DFT results

1. Si: silicon with 3 B and 1 Ga added, and 3 Si removed, structure fc3de0: PBEsol E − E_initial -0.07 eV